{"compound": "gaseous Mo(NCMe)2", "system": "name: bis(acetonitrile)molybdenum", "method": "r2SCAN-D4//ωB97X-D3(BJ)", "remark": "not checked against measurements; an electronic state is unsure", "IE_v [eV]": 3.93, "IE_ad [eV]": 3.96, "electron affinity (adiabatic) [eV]": 1.05}
{"compound": "gaseous Ru(dmae)2", "system": "name: bis(2-dimethylaminoethoxo)ruthenium", "method": "PBE0-D3(BJ)//ωB97X-D3(BJ)", "remark": "not checked against measurements; a ground state's spin is unsure", "IE_v [eV]": 5.82, "IE_ad [eV]": 5.74, "electron affinity (adiabatic) [eV]": 0.16}
{"compound": "gaseous TeO(OH)", "system": "name: hydroxooxotellurium", "method": "PBE0-D3(BJ)//ωB97X-D3(BJ)", "remark": "not checked against measurements", "IE_v [eV]": 8.91, "IE_ad [eV]": 8.82, "vertical EA [eV]": 1.32, "electron affinity (adiabatic) [eV]": 1.58, "vertical photodetachment energy of the anion [eV]": 1.71}
{"compound": "gaseous In(CH2SiMe3)Cl2", "system": "name: dichloro(trimethylsilylmethyl)indium", "method": "PBE0-D3(BJ)//ωB97X-D3(BJ)", "remark": "not checked against measurements", "IE_v [eV]": 9.60, "IE_ad [eV]": 8.99, "vertical EA [eV]": 0.30, "electron affinity (adiabatic) [eV]": 1.72, "vertical photodetachment energy of the anion [eV]": 2.63}
{"compound": "gaseous PdF2", "system": "name: palladium difluoride", "method": "PBE0-D3(BJ)//ωB97X-D3(BJ)", "remark": "not checked against measurements; a ground state's spin is unsure", "IE_v [eV]": 11.59, "IE_ad [eV]": 11.40, "vertical EA [eV]": 3.06, "electron affinity (adiabatic) [eV]": 3.30}
{"compound": "gaseous Ta(SH)", "system": "name: (sulfanyl)tantalum", "method": "PBE0-D3(BJ)//ωB97X-D3(BJ)", "remark": "not checked against measurements; a ground state's spin is unsure", "IE_v [eV]": 7.05, "IE_ad [eV]": 7.02, "vertical EA [eV]": 0.95, "electron affinity (adiabatic) [eV]": 1.02}
{"compound": "gaseous Ta(O)H2", "system": "name: dihydridooxotantalum", "method": "r2SCAN-D4//ωB97X-D3(BJ)", "remark": "not checked against measurements", "IE_v [eV]": 8.61, "IE_ad [eV]": 8.24, "vertical EA [eV]": 1.01}
{"compound": "gaseous CuHCl", "system": "name: chlorohydridocopper", "method": "B2GP-PLYP-D3(BJ)//ωB97X-D3(BJ)", "remark": "not checked against measurements", "IE_v [eV]": 11.03, "adiabatic ionization potential with rearrangement of the cation [eV]": 6.74}
{"compound": "gaseous CdH2", "system": "name: cadmium dihydride", "method": "PBE0-D3(BJ)//ωB97X-D3(BJ)", "remark": "not checked against measurements", "IE_v [eV]": 10.27, "IE_ad [eV]": 10.00}
{"compound": "gaseous SeO2(OH)", "system": "name: hydroxodioxoselenium", "method": "PBE0-D3(BJ)//ωB97X-D3(BJ)", "remark": "not checked against measurements", "IE_v [eV]": 11.16, "IE_ad [eV]": 10.44, "vertical EA [eV]": 3.24, "electron affinity (adiabatic) [eV]": 3.73, "vertical photodetachment energy of the anion [eV]": 4.01}
{"compound": "gaseous MeC≡CMe", "system": "name: 2-butyne", "method": "ωB97M-V//ωB97X-D3(BJ)", "IE_v [eV]": 9.52, "IE_ad [eV]": 9.22}
{"compound": "gaseous S(OH)(OEt)", "system": "name: ethoxo(hydroxo)sulfur", "method": "r2SCAN-D4//ωB97X-D3(BJ)", "remark": "not checked against measurements", "IE_v [eV]": 8.61, "IE_ad [eV]": 8.04, "AEA (anion rearranges) [eV]": 1.30, "VDE of the rearranged anion [eV]": 1.96}
{"compound": "gaseous B2Br4", "system": "name: diboron tetrabromide", "method": "B2GP-PLYP-D3(BJ)//ωB97X-D3(BJ)", "IE_v [eV]": 9.91, "IE_ad [eV]": 9.44}
{"compound": "gaseous IrO2Cl", "system": "name: chlorodioxoiridium", "method": "PBE0-D3(BJ)//ωB97X-D3(BJ)", "remark": "not checked against measurements; the double hybrid and the other functionals disagree", "IE_v [eV]": 10.54}
{"compound": "gaseous Ga(acac)3", "system": "name: tris(acetylacetonato)gallium", "method": "ωB97M-V//ωB97X-D3(BJ)", "remark": "not checked against measurements", "IE_v [eV]": 8.17, "IE_ad [eV]": 7.51, "electron affinity (adiabatic) [eV]": 0.10, "vertical photodetachment energy of the anion [eV]": 0.56}
{"compound": "gaseous C6H5Cl", "system": "name: chlorobenzene", "method": "r2SCAN-D4//ωB97X-D3(BJ)", "remark": "this method's mean absolute error is over its lab check's limit", "IE_v [eV]": 8.94}